Computed values

formula & case & theory & remark & result \\
\hline
polar Pca2₁ HfO$_2$ with cation-site La and anion-site F fractions of 3.12% and 1.56% respectively & no applied stress, random alloy modelled by one Hf$_{31}$LaO$_{63}$F SQS, single-domain, axis convention: 1 the longest axis, 3 parallel to P on the fluorite-referenced branch & hybrid DFT (HSE06) & not checked against measurements & piezoelectric tensor element e33 -1.33 C/m2; piezoelectric tensor element e31 -1.87 C/m2; piezoelectric tensor element e32 -1.36 C/m2; piezoelectric tensor element e15 -0.30 C/m2; piezoelectric tensor element e24 0.53 C/m2 \\
bare Ir(111) slab & inhibitor layer of aniline (bound by aniline → aniline*), surface cell area 1.59 nm² & optB88-vdW//r²SCAN+rVV10 & r2SCAN+rVV10 missed its lab check on layers' densities and losses; one more molecule would fit & saturation coverage θ$_{sat}$ (filled until no sites remain or further molecules gain over 1.1 eV less than the first) 1.3 molecules per nm² \\